Computed values

According to HSE06 ΔSCF on r2SCAN+rVV10 geometries, a surface O atom (bonded to 2 Hf, and to Hf of the adsorbate; 0.1 Å above the adsorbate-free surface's top heavy atom) beside intact adsorbed HfI4 on bare (-111) surface of monoclinic HfO2 (coverage 0.76 per nm²) (remark: its lab check passed, but had no case like this) has a core-level O 1s binding energy (from the vacuum level of the adsorbate-free surface, calibrated to one measured line) of 535.56 eV and a core-level O 1s binding-energy shift (relative to the substrate's own line) of 0.08 eV.
At the r2SCAN ΔSCF on r2SCAN+rVV10 geometries level, a surface O atom (bonded to Si, and to Ga of the adsorbate; accepting an H bond from O; 0.4 Å below the adsorbate-free surface's top heavy atom) beside the adsorbed product of the step O-GaEt2* + O3 → O-GaEt(CH2CH2-OOOH)* (earlier: GaEt3 binds at O-H and loses Et as C2H6) on α-cristobalite SiO2(101) with 4.9 single silanols per nm² (coverage 0.61 per nm²) (remark: its lab check passed, but had no case like this; the product may have lower forms) shows a core-level O 1s binding energy (from the vacuum level of the adsorbate-free surface, calibrated to one measured line) of 536.57 eV, a core-level O 1s binding-energy shift (relative to the substrate's own line) of -1.40 eV, an initial-state part of the O 1s shift (relative to the substrate's own line) of -0.84 eV and a final-state (screening) part of the O 1s shift (relative to the substrate's own line) of -0.56 eV.